Computed values

orthorhombic CuAsTe (Pnma, #62) by DFT-PBEsol → atomic volume 24.1 Å³/atom
FeAsS (P21/c) by r2SCAN+rVV10 → ρ_calc 6.39 g/cc, decomposition energy (negative if stable) -36 meV/atom, cohesive energy Ec 4.09 eV/atom [measured: density = 6.08 g/cm³ (arsenopyrite)]
DyNiSn (Pnma), (210) surface, no spin by DFT-r2SCAN → vacuum work function 3.66 eV
rhombohedral Sr3Ga2O6 (R-3m, #166), (21-31) surface by DFT-r2SCAN → E_surf 0.99 J m⁻²
monoclinic ScNbO4 (C2/c, #15) by DFT-r2SCAN → atomic volume 11.0 Å³/atom
monoclinic Mn16Rh15AgSi16 (Cm, #8) by DFT-PBEsol → ρ_calc 7.78 g/cc, decomposition energy (negative if stable) 107 meV/atom, electronic density of states at the Fermi level N(EF) 0.67 per eV per atom
monoclinic Sc8Ni2Ru (C2/m, #12), (201) surface, no spin by DFT-r2SCAN → E_surf 1.32 J m⁻²
orthorhombic NbVP (Pnma, #62), (210) surface by DFT-r2SCAN (remark: on (210), with the saddle 0.15 eV below the gas) → dissociative adsorption barrier of gas-phase H2O (r2SCAN) 0.00 eV
tetragonal Fe3CoAl4 (P4/mmm, #123) by DFT-r2SCAN → rms Fermi velocity 4.00 10⁵ m/s, ħω_p,a 2.82 eV, plasma frequency along the b axis 2.82 eV, ωp,c 2.68 eV
triclinic Sr4Mg4Co3Sn(PO4)8 (P1, #1) by r2SCAN+U (remark: the magnetic order is undecided) → magnetic moment per atom 0.06 μ_B/atom
rhombohedral Mo3N2 (R-3m, #166), (01-12) surface by DFT-PBEsol → vacuum work function 4.45 eV
Sr4GeN4 (C2/c) by DFT-r2SCAN → formation energy -0.76 eV/atom